DFT results

Crystal & Symmetry & System & Method & Remark & Calculated minimum vertical band gap [eV] \\
\hline
Pt2PdSe6 & P-31m & sheet, 2 layers & HSE06+D3(BJ) & - & 0.658 \\
Cd3ZnS2Te2 & P3m1 & (11-20) surface, 10.7 Å film & HSE06 & - & 2.144 \\
(10-10)-oriented CdGa2HfO6 surface & P-3m1 & 8.9 Å slab & HSE06 & - & 2.881 \\
(001)-oriented Sr2Pb surface & Pnma & 15.1 Å slab & r2SCAN+SOC & doubtful: the gap is so narrow that the bands may be crossed or inverted & 0.042 \\